Computed values

ordered W0.25Mo0.75S2 (space group Pmm2) by HSE06@PBE => computed band gap 1.37 eV
LiCNi3 (space group Pm-3m) by WC => density of states within about 0.2 eV of the Fermi level 1.003 states/eV per atom, largest spin moment on one atom 0.001 μB
TiZrPtS6, two-dimensional structure, +1.5% biaxial strain in its plane by GGA-PBE => computed smallest direct gap 1.262 eV
AlGa3PAs3 (space group Amm2), +1.6% uniaxial strain along [010] by GGA-PBE => lattice constant a 4.021 Å, lattice constant b 8.168 Å, lattice constant c 11.28 Å, density 4.410 g/cm³, mean distance to the nearest neighbour 2.446 Å, shortest distance from Al to its first shell of neighbours 2.459 Å